{"compound": "the reaction SiH(CH3)3* → Si(CH3)3* + H* on Mo(110)", "method": "optB88-vdW//rev-vdW-DF2", "remark": "the same calculation in rev-vdW-DF2 missed its lab check; the path may rise further; it probably has a faster way to split; only an estimate, as no saddle converged", "reaction barrier measured from the adsorbed reactant [eV]": 0.22, "transition-state energy referenced to the vapour-phase reactant [eV]": -0.26}
{"compound": "the reaction CHCHN* → CCHN* + H* on Al/Ni-terminated NiAl(110)", "method": "harmonic transition-state theory on r2SCAN+rVV10//rev-vdW-DF2", "remark": "the same calculation in rev-vdW-DF2 missed its lab check on barriers", "log10 of the forward rate constant in s⁻¹ at 200 °C": 3.6, "log10 of the forward rate constant in s⁻¹ at 300 °C": 5.3, "log10 of the forward rate constant in s⁻¹ at 400 °C": 6.4, "log₁₀(k_−1/s⁻¹), reverse step, per site with θ = 1 for each reacting adsorbate, T = 300 °C": 8.1}
{"compound": "monoclinic HfO₂", "space_group": "P2₁/c, monoclinic", "system": "phosphorus substitutional on oxygen, O_3c site, defect charge +5, P relaxed to an interstitial-like position next to the vacated site, n_def = 1×10²⁰ cm⁻³, without scattering by free carriers, axis convention a < b < c", "method": "PBEsol (partly with r2SCAN force constants) + T-matrix and Boltzmann transport", "remark": "the same calculation in r2SCAN missed its lab check on dopants that give free carriers; the defect's scattering is probably a little low; the host's anharmonic force constants fit less well than usual", "lattice thermal conductivity along the a axis at room temperature [W/(m K)]": 8.69, "lattice thermal conductivity along the b axis at room temperature [W/(m K)]": 9.65, "κ_ph (⊥ ab, T = 300 K) [W/(m K)]": 7.71}
{"compound": "F⁻ attack on SiHF₂-H in water with cleavage of the Si–H bond", "system": "3 extra explicit H2O, [etchant] = 1 M, associative pathway", "method": "r2SCAN-D4/SMD//B3LYP-D4", "remark": "this method missed its lab check", "maximum Gibbs energy rise from the reactants or any minimum to a later transition state at 25 °C [kJ mol⁻¹]": 70.9, "log₁₀(k_TST/s⁻¹) per bond (25 °C, [etchant] = 1 M)": 0.4}
{"compound": "gas-phase dissociative electron attachment e⁻ + SiCl2(py) → SiCl(py)⁻ + Cl", "system": "py: pyridine", "method": "ωB97M-V//ωB97X-D3(BJ)", "remark": "not checked against measurements; spin-contaminated", "minimum energy thermochemically required for the reaction at 0 K [eV]": 3.34}
{"compound": "Si(100)-(2×1) slab fully Cl-capped at the dimers, one Cl per dimer atom", "system": "etch step (*Si)2SiCl2 + HCl(g) → (*Si)SiCl3 + *SiH (HCl breaking the Si-Si back bond; once the site has reacted with 1 HCl), cell area 1.18 nm²", "method": "transition-state theory on r2SCAN+rVV10", "remark": "this method missed its lab check on barriers; includes the strain of a crowded layer", "log10 of the reaction rate per free site (s⁻¹) from the gas at 1 Torr and 25 °C": -22.7, "log10 of the reaction rate per free site (s⁻¹) from the gas at 1 Torr and 250 °C": -11.9, "log10 of the reaction rate per free site (s⁻¹) from the gas at 1 Torr and 600 °C": -6.0, "log10 of the rate coefficient in s⁻¹ for crossing the activation barrier from the adsorbed state, 25 °C": -17.3, "log10 of the rate coefficient in s⁻¹ for crossing the activation barrier from the adsorbed state, 250 °C": -5.4}
{"compound": "4H-SiC", "system": "copper substitutional on silicon, 4H polytype, charge -2, spin 1/2, on the hexagonal site of Si, about Cs symmetry, nucleus: Si with 4 C at 1.81 to 1.91 Å, 3.06 Å from the atom with the most spin, mean of 2 alike", "method": "PBEsol on HSE06 geometries", "net unpaired spin inside the atomic Voronoi polyhedron [electrons]": 0.006}
{"compound": "ZrSiO₄", "space_group": "I4₁/amd, tetragonal", "system": "missing silicon atom, charge -1, spin 1/2, about C1 symmetry, nucleus: O with 1 O at 1.31 Å and 2 Zr at 2.20 to 2.32 Å, 1.31 Å from the atom with the most spin", "method": "DFT-HSE06", "remark": "the state is in doubt", "oxygen-17 hyperfine interaction tensor eigenvalue closest to zero [MHz]": 20.2, "intermediate-magnitude principal value of the ¹⁷O hyperfine tensor [MHz]": 24.7, "largest-magnitude principal value of the ¹⁷O hyperfine tensor [MHz]": -127, "core contribution to the ¹⁷O Fermi contact term [MHz]": 39.9}
{"compound": "polar orthorhombic (Pca21) Hf0.5Zr0.5O2 with Al on 6.25% of the cation sites and compensating vacancies on 1.56% of the O sites", "system": "(001) film at +2% biaxial strain, one quasi-random Hf15Zr15Al2O63 cell, lowest unconstrained path found for polarization reversal in 32 formula units", "method": "DFT-PBEsol", "remark": "not checked against measurements; the path passes a structure below both polar states; its saddle is one of uniform reversal", "polarisation switching barrier [meV per formula unit]": 27.7}
{"compound": "YZn5", "space_group": "P6/mmm", "system": "r2SCAN structure", "method": "HSE06 + Boltzmann transport with a constant mean free path", "remark": "not checked against measurements", "three-axis-averaged transverse orbital Δρ/ρ(0) at Bℓ = 100 T nm (ℓ the mean free path) [%]": 2.3, "three-axis-averaged transverse orbital Δρ/ρ(0) at Bℓ = 1000 T nm (ℓ the mean free path) [%]": 48, "relative resistivity change from orbital motion in a longitudinal magnetic field, averaged over three axes at Bℓ = 100 T nm [%]": 1.1, "relative resistivity change from orbital motion in a longitudinal magnetic field, averaged over three axes at Bℓ = 1000 T nm [%]": 19}
{"compound": "layered hexagonal phase of AlN containing lithium at 16.7% and vanadium at 16.7% of the cation sites, constrained to stay flat", "system": "stress-free, Al₃₂Li₈V₈N₄₈ SQS supercell, one configuration", "method": "r2SCAN+rVV10", "remark": "the same calculation in HSE06 missed its lab check; a structure wasn't relaxed in its final electronic state; an electronic state is unsure; a structure has almost no gap, so the k-mesh may be too coarse", "computed VBM–CBM gap (counting any defect levels) [eV]": 0.05}
{"compound": "H interstitial in amorphous In-Ga-Zn-O (In:Ga:Zn = 2:3:1)", "system": "avg. over sites", "method": "DD-PBE0 + transition-state theory with r2SCAN prefactors", "remark": "a learned potential made the glass; not checked against measurements", "lg(k/s⁻¹) of the lowest-barrier H⁺ hop to a different O at 100 °C, charge state +1": 5.3, "lg(k/s⁻¹) of the lowest-barrier H⁺ hop to a different O at 250 °C, charge state +1": 7.5, "lg(k/s⁻¹) of the lowest-barrier H⁺ hop to a different O at 400 °C, charge state +1": 8.6}